Calculated properties

Within GAM, RuPt (space group P4/mmm) (+2.25% shear strain between [100] and [001]) is found to have a density of states within about 0.2 eV of the Fermi level of 1.605 states/eV per atom, a mean Fermi velocity of 4.188 10⁵ m/s, an energy relative to the unstrained cell of 5.009 meV/atom and a shear stress of 4.823 GPa.

Within LAK, TiC (titanium carbide) (space group No. 187) is found to have a density of states within about 0.2 eV of the Fermi level of 0.169 states/eV per atom and a mean Fermi velocity of 2.854 10⁵ m/s.

In4AsBi3 (space group No. 215) (on the lattice of Ga4AsBi3) was studied in PBEsol, where its density of states within about 0.2 eV of the Fermi level equals 0.036 states/eV per atom.

hcp Ag (space group P63/mmc) (-2% biaxial strain in the (11-20) plane) was studied in PBEsol, where its density of states within about 0.2 eV of the Fermi level equals 0.276 states/eV per atom, its mean Fermi velocity equals 13.39 10⁵ m/s, its energy relative to the unstrained cell equals 5.796 meV/atom and its mean in-plane stress, positive in tension equals -2.750 GPa.